DFT results

Q: What does PET-OMAD-S (machine-learned potential) give for cubic Mg$_{6}$Si$_{2}$N (space group Fm$\bar{3}$m)?
A: The formation energy is -0.27 eV per atom.

Task: estimate the HSE result for orthorhombic TaHf$_{2}$MoCo$_{2}$ (space group Fmm2).
Answer: formation energy 0.05 eV per atom

Q: What does HSE06+D3(BJ) give for tetragonal Sb$_{2}$Se (space group P4/nmm)?
A: The formation energy is 0.11 eV per atom.

Task: estimate the GGA-PBEsol result for CuMgPtSb (space group F-43m).
Answer: formation energy -0.27 eV per atom

Q: What does SevenNet-l3i5 (machine-learned potential) give for monoclinic Cu$_{2}$AgAl$_{3}$S$_{6}$ (space group C2)?
A: The formation energy is -0.78 eV per atom.

Q: What does DFT-LDA give for monoclinic KRbI$_{2}$O$_{6}$ (space group Pm) (remark: doubtful: it includes the strain energy of another functional's geometry)?
A: The formation energy is -1.14 eV per atom.

Task: estimate the HSE result for hexagonal ScPt$_{2}$Sn (space group P6$_{3}$/mmc) (remark: doubtful: it includes the strain energy of another functional's geometry).
Answer: formation energy -1.13 eV per atom

Task: estimate the PET-MAD-S 1.6 (machine-learned potential) result for tetragonal CsRbSr$_{2}$As$_{2}$ (space group P4mm).
Answer: formation energy -1.00 eV per atom

Q: What does WC give for CsGaTe2 (space group P-1) (remark: doubtful: it includes the strain energy of another functional's geometry)?
A: The formation energy is -0.69 eV per atom.

Q: What does HSE give for rhombohedral Cd$_{2}$Zn$_{2}$S$_{3}$Te (space group R3m)?
A: The formation energy is -0.73 eV per atom.

Task: estimate the r²SCAN result for tetragonal AuCu$_{2}$AsTe$_{4}$ (space group I$\bar{4}$2m).
Answer: formation energy -0.04 eV per atom

Q: What does PET-OMat-S (machine-learned potential) give for Ga3N2P (space group P31m)?
A: The formation energy is -0.30 eV per atom.